Within DFT (r2SCAN), the ZnCuAgSiTe4(110) surface (I-4) (remark: on (110), next to Cu, Te and Zn) is found to have a dissociative chemisorption energy of H2 with fragments on neighbouring sites at the r²SCAN level of 0.25 eV.
Within r²SCAN+rVV10, InBa3Se4Cl (I4/mcm) is found to have a formation energy per atom of -2.06 eV/atom.
CdAg2SiTe2Se2 (C2) was studied in G0W0 from r²SCAN (with r²SCAN's spin-orbit coupling added), where its theoretical spin-orbit-corrected G0W0 minimum direct gap equals 1.59 eV and its theoretical direct QP gap minus fundamental QP gap (G_0W_0, SOC included) equals 0.00 eV.
Ba24Sc23SbO60 (Pm) was studied in hybrid DFT (HSE06), where its theoretical band gap in the presence of spin-orbit coupling equals 3.02 eV.
DyNbO4 (I41/a) was studied in DFT (r2SCAN) (remark: 4f moments left out), where its magnetization M equals 0.00 μ_B/atom.
Within r²SCANh, Sr4TiSn5O16 (Cm) is found to have a magnetization M of 0.00 μ_B/atom.
Within r²SCAN+rVV10, a neutral missing Se atom (v_Se) in ZnLi2Se2 (P3m1) is found to have a net magnetic moment of the vacancy supercell relative to the pristine supercell of 0.00 Bohr magnetons.
Within DFT (r2SCAN), Cu11Al9 (P2/m) is found to have a density of 5.78 g/cm3, an energy relative to competing phases of 5 meV per atom, an atomisation energy per atom of 3.99 eV/atom and a total DOS at the Fermi energy of 0.21 per eV per atom.
Within RPBE, the AlNi6Mn(112) surface (P4/mmm) is found to have a RPBE adsorption energy of H of -0.61 eV.
Within DFT (r2SCAN), Ru3CoLu2 (R-3m) is found to have a minimum anti-site pair energy of 0.00 eV.
Within DFT (r2SCAN), the Pt5Ir(0001) surface (P-3m1) (slab: large) is found to have a DFT-r2SCAN adsorption energy of atomic hydrogen of -0.59 eV, an E_ads of CO (r2SCAN) of -2.006 eV and an atomic hydrogen adsorption energy minus CO adsorption energy from the r²SCAN meta-GGA of 1.42 eV.
Al2Hf (Fd-3m) (treated as non-magnetic) was studied in DFT (r2SCAN), where its density equals 7.52 g/cm3, its atomisation energy per atom equals 5.02 eV/atom and its total DOS at the Fermi energy equals 0.227 per eV per atom. Measurements on Al2Hf (P63/mmc) find a density of 7.532 g/cm³ (X-ray).
WYN3 (C2/c) was studied in hybrid DFT (HSE06), where its theoretical lowest direct bandgap equals 3.54 eV.
yttrium zirconate pyrochlore was studied in DFT (r2SCAN), where its shear modulus equals 96 GPa and its Young's modulus E equals 245 GPa.
Within DFT (r2SCAN), Mg5Au2Cd4 (Pbam) is found to have a density of 7.27 g/cm3, an energy relative to competing phases of 5 meV per atom, an atomisation energy per atom of 2.08 eV/atom and a total DOS at the Fermi energy of 0.29 per eV per atom.
Within DFT (r2SCAN), SnZrTe4 (Cmc2_1) is found to have a splitting between the top two valence bands at the VBM of 0.48 eV.
Within DFT (r2SCAN), PdLa2Ge (P2_1/m) is found to have a magnetization M of 0.00 μ_B/atom.
GdH2 (Fm-3m) was studied in DFT (r2SCAN), where its density equals 7.16 g/cm3, its energy relative to competing phases equals -23 meV per atom, its atomisation energy per atom equals 3.64 eV/atom and its total DOS at the Fermi energy equals 0.24 per eV per atom. In the lab, it shows a density of 7.08 g/cm³.
Within DFT (r2SCAN), Hg2Gd (P6/mmm) is found to have a cell volume per atom of 24.1 Å³ per atom.
Within r²SCAN+rVV10, ScIBr2 (C2/m) is found to have a formation energy per atom of -1.78 eV/atom.
PtZnGa (Pnma) was studied in DFT (r2SCAN), where its shear modulus equals 49 GPa and its Young's modulus E equals 131 GPa.
Within DFT (r2SCAN), an interstitial He atom (He_i) in B1 indium phosphide is found to have an interstitial helium binding energy of -1.83 eV, an effective volume of one added helium atom of 8.4 Å³ and a change in total cell magnetisation on addition of one helium atom of 0.00 Bohr magnetons.
Within hybrid DFT (HSE06), wurtzite-derived zinc silicon nitride is found to have a theoretical lowest direct bandgap of 5.17 eV.
Mo8HgCa7Ba8F56 (P1) was studied in r²SCAN+U (remark: the magnetic order is undecided), where its magnetization M equals 0.30 μ_B/atom.
Zn2Ta3N (P4_132) was studied in hybrid DFT (HSE06), where its theoretical Eg equals 0.00 eV.
Within r²SCAN+rVV10, zinc perrhenate (P-3m1) is found to have a magnetization M of 0.00 μ_B/atom.
Within PBE0, BiLa8Ba3F32 (P1) is found to have a formation energy per atom of -4.12 eV/atom.
Sn2CuPt (P-3m1) was studied in DFT (r2SCAN), where its density equals 10.55 g/cm3, its energy relative to competing phases equals 7 meV per atom, its atomisation energy per atom equals 4.32 eV/atom and its total DOS at the Fermi energy equals 0.34 per eV per atom.
Within r²SCAN+rVV10, the CaAs(30-34) surface (P-62m) is found to have an E_surf of 1.01 J m-2.
Within RPBE, the Sn3Fe2Mn(001) surface (Cmmm) is found to have a RPBE adsorption energy of H of -0.73 eV, a DFT-RPBE OH adsorption energy of -0.30 eV and a RPBE-calculated ΔE_ads(H) − ΔE_ads(OH) of -0.43 eV.
Within DFT (r2SCAN), the MnHfSi2(110) surface (Pbam) is found to have an E_surf of 1.90 J m-2.
Within DFT (r2SCAN), the CdRbGeAs2(100) surface (P-1) is found to have an IP of 2.37 eV.